Computed values

HSE06 gives the (100) surface of Ga3AsSb2 [Imm2] (4.3 Å film) an ionization energy of 5.39 eV.

PBE gives Sr2ZrRuO6 [#12] a volume of 13.2 Å³ per atom.

PBE+rVV10L predicts that Ti3MoCN [#5] has a calculated band gap of 0.00 eV.

BLYP predicts that B substituting for C (site 2 of 6) in ZrSiC2 [P3m1] (1 in 24) (remark: doubtful: it includes the strain energy of another functional's geometry) has a substitution energy of 1.16 eV.

HSE06 gives alpha-Rh2O3(0001) surface (slab thickness = 4.7 Å) a work function of 5.21 eV.

optB88-vdW gives Zn2CdSb2P4 [P-42m] (remark: doubtful: the cell and its end members may not have kept one structure) an energy of mixing from Zn3Sb2P4 and Cd3Sb2P4 in the P-43m structure of -6.778 meV/atom.

PBEsol predicts that the (100) surface of LiSiNO [Pca21] (5.2 Å film) has an ionization energy of 5.89 eV.

MACE-MPA-0 (machine-learned potential) predicts that Sb_W (site 2 of 2) in ordered W0.5Mo0.5N [#156] (site fraction 1/8) (remark: doubtful) has a substitution energy of 4.68 eV.

PBEsol gives LaYO3(11-20) surface [#156] (slab thickness = 7.6 Å) (remark: doubtful: it includes the strain energy of another functional's geometry) a surface energy of 1.12 J/m².

PBE predicts that ordered Hf0.5Ti0.5Si(010) surface [#26] (slab thickness = 5.1 Å) has a surface energy of 2.32 J/m².

PBEsol gives In_Cd in CdSnF6 [#148] (site fraction 1/4) a lattice constant a of 5.393 Å, a lattice constant c of 14.80 Å, a mean distance from the doped site to its 6 nearest neighbours of 2.136 Å and a change in volume per atom of 1.413 %.

PET-OMAD-S (machine-learned potential) gives As_P in BP [#44] (1-in-16 doping, with -1.2% equibiaxial strain parallel to (110)) a substitution energy of 1.00 eV.